First-principles data

With r²SCAN, we obtain for monoclinic Ca4AuIn (P2_1/m, no. 11) a width of the photon-energy range with hyperbolic dispersion of 0.00 eV and an average interband contribution to Im(ε) in the 800–2500 nm range of 35.